- MoPt in P4/mmm: r2SCAN atomic volume 15 Å^3/atom